Simulation summary

Calculations on an O atom (in Cl2HfO; bonded to Hf; accepting an H bond from O) of the adsorbed product of the step O-HfCl3* + O → O-HfOCl2* + Cl (earlier: HfCl4 binds at O-H and loses Cl as HCl) on α-cristobalite SiO2(101) with 4.9 single silanols per nm² (coverage 0.61 per nm²) with r2SCAN ΔSCF on r2SCAN+rVV10 geometries (remark: not checked against measurements; the product may have lower forms; about the mean of a spin-split line) yield an initial-state part of BE(O 1s) − BE(1s of O bonded to 2 H in H2O gas) of 1.26 eV.